When an InAl3Sb4(010) slab (No. 8) (4.4 Å film) is calculated with HSE12, the electron affinity (EA) is 3.45 eV.

We ran HSE03 on a 2D form of NiTa2F12 (No. 2) (1 layer) and found that its electron affinity (EA) is 4.09 eV.